Simulation summary

PBEsol predicts that NbWAs2P2 (space group Cm) has a near-Fermi-level density of states (DOS, window half-width ≈ 0.2 eV) of 0.444 states/eV per atom.
LDA predicts that V₂CP MAX phase (space group #194) has a near-Fermi-level density of states (DOS, window half-width ≈ 0.2 eV) of 0.451 states/eV per atom.